[r2SCAN] ScRhZn11 (C2/m): field gradient Vzz (Sc) = -1.53 ×10²¹ V/m², field gradient's asymmetry (Sc) = 0.13, quadrupole coupling size (Sc) = 8.14 MHz, highest NQR line (Sc) = 1.74 MHz, field gradient Vzz (Rh) = -1.41 ×10²¹ V/m², field gradient's asymmetry (Rh) = 0.27
[r²SCAN+U] Rb2UBr2Cl4 (C2/m): hole mass (at 5° from a) = 12 m_e, hole mass (along b) = 22 m_e, hole mass (at 5° from the normal to the ab plane) = 46 m_e
[r2SCAN] ScMgAg (Pnma): volume = 20.7 Å³ per atom
[r2SCAN] Ba3AgAu (P-1): states at Fermi level with spin-orbit coupling = 0.87 per eV per atom
[r2SCAN] MgZrNi (Cmcm): states at the Fermi level = 0.48 per eV per atom
[r2SCAN] RbBa2AcF8 (I-4m2): volume = 19.6 Å³ per atom
[r2SCAN] Y4SiCBi (Cmcm): mean Bader charge (Y) = 1.63 e, mean Bader charge (Si) = -2.29 e, mean Bader charge (C) = -2.31 e, mean Bader charge (Bi) = -1.93 e
[r²SCAN+rVV10] Ga2TeSeS (Cc): hole mass (at 13° from the normal to the ab plane) = 0.36 m_e, hole mass (at 13° from a) = 1.4 m_e, hole mass (along b) = 3.1 m_e
[r²SCAN shifted to the HSE06 gap] Eu2(CN2)F2 (P-3m1): theoretical onset above band gap = 0.14 eV, onset of direct absorption at 10 per μm = 3.12 eV, direct absorption at 589 nm = 0.00 per μm, efficiency of an ideal solar cell 0.5 μm thick by direct absorption = 15.2 %
[r²SCAN+U] Ce2Ge3O9 (P-1): mean Bader basin volume (Ce) = 17.5 Å³, mean Bader basin volume (Ge) = 6.9 Å³, mean Bader basin volume (O) = 13.0 Å³
[r²SCAN+rVV10] C3H5KN2O5 (Pnnm): formation energy = -1.00 eV per atom
[r²SCAN+rVV10] Nb2Se9 (C2/c): volume = 25.9 Å³ per atom
[r2SCAN] Pd2CuAu3 (Cmmm): resistivity times mean free path along worst axis = 13.7 ×10⁻¹⁶ Ω m²
[r2SCAN] Sr3Rh2Ga9 (Immm): field gradient Vzz (Rh) = 4.57 ×10²¹ V/m², field gradient's asymmetry (Rh) = 0.36
[r²SCAN+U] TlCeBr4 (C2/c): sizes of spin moments (with spin-orbit coupling, Ce) = 0.99 μB, net spin moment (with spin-orbit coupling) = 0.99 μB per formula unit
[r2SCAN] Y3Zn2In9 (Immm): colour CIELAB (L*) = 85, colour CIELAB (a*) = 1, colour CIELAB (b*) = -1, colour CIELAB (C*) = 1
[r²SCAN+rVV10] La6Sn2GeTe3 (C2/m): states at the Fermi level per eV per atom of its element (La 5d) = 0.14, states at the Fermi level per eV per atom of its element (La 4f) = 0.028, states at the Fermi level per eV per atom of its element (Sn 5s) = 0.00, states at the Fermi level per eV per atom of its element (Sn 5p) = 0.25, states at the Fermi level per eV per atom of its element (Ge 4s) = 0.00, states at the Fermi level per eV per atom of its element (Ge 4p) = 0.11
[r2SCAN] AgRh2S4 (Fd-3m): mean Bader basin volume (Ag) = 21.1 Å³, mean Bader basin volume (Rh) = 14.1 Å³, mean Bader basin volume (S) = 19.8 Å³
[r2SCAN] IrPtCuAl (F-43m): elastic constant (C11) = 297 GPa, elastic constant (C12) = 205 GPa, elastic constant (C44) = 130 GPa
[r²SCAN+rVV10] Au5Bi6 (C2/m): volume = 25.1 Å³ per atom
[r2SCAN] ordered Hg0.2Cd0.8O (C2/m): mean Bader charge (Hg) = 0.96 e, mean Bader charge (Cd) = 1.26 e, mean Bader charge (O) = -1.20 e
[r²SCAN+rVV10] (C4H4N2)(C4H4O4) (P-1): field gradient Vzz (N) = -9.00 ×10²¹ V/m², field gradient's asymmetry (N) = 0.46, quadrupole coupling size (N) = 4.45 MHz, highest NQR line (N) = 3.85 MHz
[r²SCAN+rVV10 shifted to the HSE06 gap] Tl2InBr3 (R-3c): refractive index at 589 nm (across c) = 2.42, refractive index at 589 nm (along c) = 2.62
[r2SCAN] VFePt2 (P4/mmm): permittivity at 633 nm (ε1) = -0.36, permittivity at 633 nm (ε2) = 36
[r²SCAN+rVV10] KLiPbCl6 (P312): field gradient Vzz (K) = -0.75 ×10²¹ V/m², field gradient's asymmetry (K) = 0.00, quadrupole coupling size (K) = 1.09 MHz, highest NQR line (K) = 0.544 MHz, field gradient Vzz (Li) = 0.00 ×10²¹ V/m², field gradient Vzz (Pb) = -0.38 ×10²¹ V/m²
[r2SCAN] Ta2RuB2 (P4/mnc): states at Fermi level with spin-orbit coupling = 0.43 per eV per atom, cohesive energy with spin-orbit coupling = 7.44 eV/atom
[r2SCAN] Ir2PtZn6 (P6/mmm): interband ε2 (3 eV) = 6.9, interband ε2 (5 eV) = 12
[r²SCAN+rVV10] Cs3TmBi2S6 (C2/m): electrons per atom (filled shells, Cs 5p) = 6.0, band centre from the valence band top (filled shells, Cs 5p) = -8.31 eV, electrons per atom (filled shells, Tm 5d) = 1.8, electrons per atom (filled shells, Bi 6s) = 2.0, band centre from the valence band top (filled shells, Bi 6s) = -9.54 eV, electrons per atom (filled shells, Bi 6p) = 2.1
[r2SCAN] NiPd4Al (Cmmm): electrons per atom (filled shells, Ni 3d) = 8.7, band centre from the Fermi level (filled shells, Ni 3d) = -1.94 eV, electrons per atom (filled shells, Pd 4d) = 9.4, band centre from the Fermi level (filled shells, Pd 4d) = -3.03 eV, electrons per atom (filled shells, Al 3p) = 2.1, band centre from the Fermi level (filled shells, Al 3p) = -4.22 eV
[r2SCAN] SrMgAl2 (Cmcm): absorption of a small sphere in water (400 to 700 nm) = 14 μm²/μm³, absorption of a small sphere in water (700 to 1350 nm) = 4.1 μm²/μm³
[r2SCAN] NiCu2Al3 (P4/mmm): absorption of a small sphere in water (400 to 700 nm) = 13 μm²/μm³, absorption of a small sphere in water (700 to 1350 nm) = 4.7 μm²/μm³
[r2SCAN] Pd6Au5Al (Cmmm): unscreened plasma energy of free electrons = 5.71 eV, plasmonic quality −ε1/ε2 at 633 nm = 0.48, sunlight absorbed by an opaque piece = 35 %, daylight through a 10 nm film = 27 %, width of hyperbolic range = 0.00 eV, mean interband ε2 from 800 to 2500 nm = 30